Within r²SCAN+SOC, Pb replacing P (PbP) in Ru$_{2}$As$_{3}$P (Pm) (1 of 4 replaced) (remark: doubtful: it includes the strain energy of another functional's geometry) is found to have a substitution energy of 2.45 eV.
Within r2SCAN meta-GGA, Si substituting for Pt in NiAs-type PtSn (P63/mmc) (1 in 16) (remark: doubtful) is found to have a substitution energy of 2.25 eV.
Ti replacing W (TiW) in TaW$_{2}$ (I4/mmm) (1 of 18 replaced) was studied in r2SCAN meta-GGA, where its substitution energy equals 0.45 eV.
Ga replacing Al (GaAl) in ScNiAl (P31m) (1 of 9 replaced) was studied in optB88-vdW (remark: doubtful: it includes the strain energy of another functional's geometry), where its substitution energy equals 0.04 eV.
Within PET-OMat-S (machine-learned potential), Au replacing Zn (AuZn) (site 2 of 2) in MgSnZn$_{2}$O$_{4}$ (Cm) (1 of 8 replaced) (remark: doubtful: it relaxed to a cell whose proportions differ from the given one's by over 8%) is found to have a substitution energy of 1.95 eV.
Cs replacing Rb (CsRb) in RbNa$_{2}$Au$_{3}$Bi$_{2}$ (R$\bar{3}$m) (1 of 4 replaced) was studied in DFT (PBEsol) (remark: doubtful), where its substitution energy equals -0.02 eV.
Ge replacing C (GeC) in Sc$_{2}$C$_{3}$N$_{6}$ (R$\bar{3}$c) (1 of 12 replaced) was studied in DFT (PBEsol), where its substitution energy equals 2.56 eV.
Sb replacing As (SbAs) (site 1 of 2) in Hf$_{2}$As (P31m) (1 of 9 replaced) was studied in optPBE-vdW, where its substitution energy equals 1.64 eV.
Within HSE06 hybrid DFT, Ag replacing Ga (AgGa) in wolframite-type gallium orthotantalate (1 of 4 replaced) is found to have a substitution energy of 6.65 eV.
Te replacing S (TeS) (next to 3 Pt) in Sn$_{2}$Pt$_{3}$S$_{2}$Se$_{8}$ (P3m1) (1 of 6 replaced) was studied in r²SCAN+D3(BJ), where its substitution energy equals 0.08 eV.
Within DFT-LDA, Hg replacing Al (HgAl) in Zr$_{3}$AlC$_{2}$ MAX phase (1 of 6 replaced) (remark: doubtful: it includes the strain energy of another functional's geometry) is found to have a substitution energy of 0.12 eV.
Within r2SCAN meta-GGA, Li replacing Cu (LiCu) in La$_{2}$Pd$_{3}$CuAl$_{4}$ (P$\bar{4}$m2) (1 of 4 replaced) is found to have a substitution energy of 0.23 eV.
Within r²SCAN+D3(BJ)-ATM, S replacing O (SO) (site 3 of 3) in Ba$_{3}$La$_{4}$O$_{9}$ (R3) (1 of 18 replaced) (remark: doubtful: it includes the strain energy of another functional's geometry) is found to have a substitution energy of 1.57 eV.
Within HSE06 hybrid DFT, Ga replacing In (GaIn) (site 8 of 8) in In$_{8}$As$_{5}$Sb$_{3}$ (Pm) (1 of 16 replaced) is found to have a substitution energy of 0.02 eV.
Cl replacing O (ClO) in Na$_{2}$LaO$_{6}$I (R$\bar{3}$) (1 of 18 replaced) was studied in HSE06 hybrid DFT (remark: doubtful), where its substitution energy equals 1.38 eV.
Within r²SCAN+D3(BJ), Ga replacing Sn (GaSn) (next to 6 S) in ZrSnS$_{2}$Te$_{2}$ (P3m1) (1 of 8 replaced) is found to have a substitution energy of 0.01 eV.
Within MACE-MPA-0 (machine-learned potential), Cd replacing Sb (CdSb) in HfPdSb (Pnma) (1 of 8 replaced) is found to have a substitution energy of 0.77 eV.
Within DFT (PBEsol), Cr replacing Nb (CrNb) in Zr$_{4}$NbZn$_{3}$ (P4/mmm) (1 of 4 replaced) is found to have a substitution energy of 0.34 eV.
Within r2SCAN meta-GGA, Be replacing Au (BeAu) in yuanjiangite (AuSn) (1 of 16 replaced) is found to have a substitution energy of 0.93 eV.
Within DFT (PBEsol), Cl replacing C (ClC) in Mo$_{4}$InGeC$_{2}$ (P$\bar{6}$m2) (1 of 8 replaced) is found to have a substitution energy of 3.02 eV.
Mo substituting for Nb (site 3 of 3) in Ta7Nb5 (Cmmm) (1 in 10) was studied in DFT (PBEsol), where its substitution energy equals -0.26 eV.
Within PET-OMat-S (machine-learned potential), Zr replacing Ta (ZrTa) (next to 12 Cr, 3 Hf and 1 Ta) in HfTa$_{2}$Cr$_{8}$Al (P3m1) (1 of 6 replaced) is found to have a substitution energy of 0.32 eV.
Nb replacing Ta (NbTa) (site 2 of 2) in HfZrTa$_{2}$Se$_{8}$ (Cm) (1 of 4 replaced) was studied in SevenNet-l3i5 (machine-learned potential) (remark: doubtful: it includes the strain energy of another functional's geometry), where its substitution energy equals -0.03 eV.
Within optB88-vdW, Ta replacing Hf (TaHf) in HfZr$_{4}$Zn$_{5}$ (P4/mmm) (1 of 4 replaced) (remark: doubtful: it includes the strain energy of another functional's geometry) is found to have a substitution energy of 1.09 eV.